| Crystal | Symmetry | System | experiment | Functional | Remark | Mean electron effective mass [electron masses] |
|---|---|---|---|---|---|---|
| WMo2Se6 | P-6m2, hexagonal | -1.5% biaxial strain in the (0001) plane | - | r2SCAN+D3(BJ) | - | 0.54 |
| arsenic selenide | C2/m, monoclinic | at 4.5 GPa | As2Se3 (phase not stated) at ambient pressure: electron mass 0.36 m_e | HSE06+D3 | - | 0.20 |
| Mg2NiO4 | Imma, orthorhombic | - | - | DFT (r2SCAN) | - | 0.96 |
| C32H30O8S2 | P-1, triclinic | at 1 GPa | - | HSE06+D3(BJ) | doubtful: the result may have an error that comes from the set-up or the analysis | 3.77 |
| germanium tetrafluoride | C2/c, monoclinic | - | - | PBEsol+D3(BJ) | - | 0.70 |
| BaSrRhH5 | Imm2, orthorhombic | +2.4% uniaxial strain along [100] | - | DFT (PBEsol) | - | 0.69 |
| AgGaTe2 | I-42d | +0.5% biaxial strain in the (001) plane | - | DFT (LDA) | doubtful: the gap is so narrow that the bands may be inverted | 0.03 |
| C7H5Br2NO2 | P-1, triclinic | - | - | PBEsol+D3 | doubtful | 6.67 |
| Ag2CaSiS4 | Pmn21 | - | - | DFT (PBEsol) | - | 0.25 |
| lanthanum yttrium oxide | R-3, rhombohedral | +1.5% biaxial strain in the (11-20) plane, other dimensions held | - | hybrid DFT (HSE06) | - | 0.52 |
| C4H9PO4S | Pc | +3% uniaxial strain along [001], other dimensions held | - | r2SCAN+rVV10 | doubtful | 3.29 |
| Y3ScO6 | R3, rhombohedral | - | - | r2SCAN+D3(BJ)-ATM | - | 0.75 |
| C16H4F6P2Se2 | P-1 | at 6 GPa | - | HSE12 | - | 2.33 |
| ordered Rb0.5K0.5CuC2 | P-4m2, tetragonal | at 6 GPa | - | rSCAN | - | 0.27 |
| Pb3Ti2SnO9 | Cm, monoclinic | -4.5% uniaxial strain along [001], other dimensions held | - | DFT (r2SCAN) | - | 1.37 |
| Li2MgSnS4 | Pc, monoclinic | - | - | r2SCAN+rVV10 | - | 0.47 |